Simulation summary

When a surface F atom (bonded to 2 Hf; 3.1 Å below the adsorbate-free surface's top heavy atom) beside intact adsorbed SiMe3(OMe) on fluorinated (-111) surface of monoclinic HfO<sub>2</sub> with 18.3 F atoms per nm² (coverage 0.76 per nm²) is calculated with r2SCAN ΔSCF on r2SCAN+rVV10 geometries (remark: its lab check passed, but had no case like this; the surface is metastable, as it has a lower form; a bond of the surface opens), the F 1s BE (vs. E<sub>vac</sub> of the adsorbate-free surface, one-point calibration to experiment) is 693.39 eV.